Simulation summary

Compound & Symmetry & System & Method & Remark & Result & expt. \\
\hline
orthorhombic NaHgPO4 & Cmcm, orthorhombic & - & r2SCAN, Reuss's bound at 300 K & - & Reuss bulk modulus at 300 K by r2SCAN 59.5 GPa & - \\
orthorhombic Sr3OTe2 & Pnma, orthorhombic & - & diffusion Monte Carlo on cohesion (with LDA's fixed nodes) & - & cohesive energy by diffusion Monte Carlo 4.43 eV per atom & - \\
B2 ThTe & - & - & r2SCAN+rVV10 & - & net magnetic moment 0.0 μB per atom & - \\
tetragonal Zn2SnSiAs4 & I-4, tetragonal & - & HSE06 hybrid DFT & - & computed band gap 1.4 eV & - \\
VRu3 & P63/mmc & - & r2SCAN meta-GGA & - & largest atomic moment 0.52 μB; magnetisation 0.07 T; size of the spin polarisation at Fermi level 12 %; lead of parallel spins over the best other order 8 meV per magnetic atom & - \\
Lu3Co11B4 & P6/mmm & - & r2SCAN meta-GGA & the magnetic order is undecided & net magnetic moment 0.6 μB per atom & - \\
orthorhombic CaSc4O6 & Cmcm, orthorhombic & (013) surface & r2SCAN meta-GGA & - & surface energy 1.2 J/m² & - \\
AlN & - & - & r2SCAN+rVV10 & - & shear modulus 132 GPa; Young's modulus 328 GPa & shear modulus 126 GPa (ceramic, hot-pressed), Young's modulus 300 GPa (technical ceramic, density 3.0 g/cm3) \\
monoclinic Sr2BiRuO6 & C2/m, monoclinic & - & r2SCAN meta-GGA & - & net magnetic moment 0.0 μB per atom & - \\
LiAlSi & F-43m & - & AFQMC on cohesion (against r2SCAN) & - & correction by AFQMC to the cohesive energy 0.04 eV per atom & - \\
rhombohedral Sb8Te3 & R-3m, rhombohedral & - & rev-vdW-DF2 & - & volume 32 Å³ per atom & - \\
monoclinic LiSi2O4(OH) & C2/m, monoclinic & - & r2SCAN meta-GGA & - & density 2.33 g/cm³; energy above competing phases 74 meV/atom; cohesive energy 5.57 eV/atom & - \\